Simulation summary

At the r2SCAN level, a freestanding sheet of S1 Se1 W1 shows an ionization potential (IP) of 5.5 eV.

At the r2SCAN level, Ge4 Pb3 Si1 (No. 156) shows a density of states within about 0.2 eV of the Fermi energy of 0.103 states/eV per atom.